Formula, System, Theory, Remark, Energy relative to the bulk rutile (P42/mnm) phase and free NH3 at 0 K [meV per cation]
a free-standing (100) film of 6 cation layers cut from rutile (P42/mnm) TiO2, "2×2 cell, with 1 NH3 taken up on each face per 54 Å² cell", one-shot HSE06 on r2SCAN+rVV10 orbitals and geometries, not checked against measurements; these methods wrongly put other TiO2 phases below rutile, 120.2